Computed values

Crystal; Symmetry; Functional; Result
hexagonal Ti4AuSiC2; P-6m2; PET-MAD-S 1.6 (machine-learned potential); "stiffness matrix element C44 88.91 GPa; isotropic Poisson ratio (VRH) 0.268; aggregate compressional wave velocity VP 6.185 km/s; transverse sound velocity vt of the polycrystalline aggregate 3.483 km/s; Debye temperature derived from elastic moduli 486.6 K"
rhombohedral Ni3Zn3Ge (nickel zinc germanide); R-3m; GGA-PBEsol; "stiffness matrix element C44 42.24 GPa; isotropic Poisson ratio (VRH) 0.358; aggregate compressional wave velocity VP 5.070 km/s; transverse sound velocity vt of the polycrystalline aggregate 2.385 km/s; Debye temperature derived from elastic moduli 341.3 K"
hexagonal intermetallic Cd2LaZn3; P6/mmm; PET-OMat-S (machine-learned potential); "stiffness matrix element C44 31.89 GPa; isotropic Poisson ratio (VRH) 0.297; aggregate compressional wave velocity VP 3.637 km/s; transverse sound velocity vt of the polycrystalline aggregate 1.956 km/s; Debye temperature derived from elastic moduli 235.0 K"
CsRbLi2S2; P4mm; PET-OMat-S (machine-learned potential); "stiffness matrix element C44 12.84 GPa; isotropic Poisson ratio (VRH) 0.208; aggregate compressional wave velocity VP 3.334 km/s; transverse sound velocity vt of the polycrystalline aggregate 2.024 km/s; Debye temperature derived from elastic moduli 225.7 K"
hexagonal intermetallic NbPtZn; P-6m2; PET-MAD-S 1.6 (machine-learned potential); "stiffness matrix element C44 55.33 GPa; isotropic Poisson ratio (VRH) 0.301; aggregate compressional wave velocity VP 4.882 km/s; transverse sound velocity vt of the polycrystalline aggregate 2.605 km/s; Debye temperature derived from elastic moduli 347.7 K"
tetragonal intermetallic SrMg6Al2; P4/mmm; PET-OMat-S (machine-learned potential); "stiffness matrix element C44 27.80 GPa; isotropic Poisson ratio (VRH) 0.295; aggregate compressional wave velocity VP 5.220 km/s; transverse sound velocity vt of the polycrystalline aggregate 2.817 km/s; Debye temperature derived from elastic moduli 322.2 K"
trigonal HfPd2O6 (hafnium palladium oxide); P-31m; MACE-MPA-0 (machine-learned potential); "stiffness matrix element C44 108.7 GPa; isotropic Poisson ratio (VRH) 0.323; aggregate compressional wave velocity VP 6.250 km/s; transverse sound velocity vt of the polycrystalline aggregate 3.197 km/s; Debye temperature derived from elastic moduli 471.5 K"
tetragonal intermetallic LaSc2Al3; P4/mmm; PET-OMat-S (machine-learned potential); "stiffness matrix element C44 69.43 GPa; isotropic Poisson ratio (VRH) 0.303"